First-principles data

rigid-ion Morse (force field) predicts that Ba$_2$TiSnO$_6$ (Fm$\bar{3}$m) has an energy of mixing from BaTiO3 and BaSnO3 in the Pm-3m structure of -4.993 meV/atom.